orthorhombic Pt$_2$B (110) (Pnnm, orthorhombic), terminated by Pt over Pt and 2 B by r2SCAN -> displacement of surface platinum atoms away from the middle of the slab -0.19 angstrom